Within r²SCAN, Ir substituting for Al (Ir$_{Al}$) in YAG (Y$_3$Al$_5$O$_{12}$) (on the 16a site with 6 O neighbours at a mean 1.92 Å) is found to have a nearest-neighbour distance d$_{NN}$ of Ir (neighbour: O), charge -2 of 2.06 angstrom, a displacement of Ir from the lattice site in charge state -2 of 0.33 angstrom, a nearest-neighbour distance d$_{NN}$ of Ir (neighbour: O), charge -4 of 2.01 angstrom and a displacement of Ir from the lattice site in charge state -4 of 1.19 angstrom.
Ir substituting for Nb (Ir$_{Nb}$) in ferroelectric LiNbO$_3$ [R3c] was studied in r²SCAN, where its nearest-neighbour distance d$_{NN}$ of Ir (neighbour: O), charge +4 equals 1.82 angstrom, its displacement of Ir from the lattice site in charge state +4 equals 0.16 angstrom, its nearest-neighbour distance d$_{NN}$ of Ir (neighbour: O), charge +3 equals 1.82 angstrom, its displacement of Ir from the lattice site in charge state +3 equals 0.14 angstrom, its nearest-neighbour distance d$_{NN}$ of Ir (neighbour: O), charge +2 equals 1.85 angstrom and its displacement of Ir from the lattice site in charge state +2 equals 0.12 angstrom.